Within HSEsol, IrPt<sub>7</sub>O<sub>15</sub>F (space group R3, No. 146) is found to have a formation energy of -0.55 eV per atom.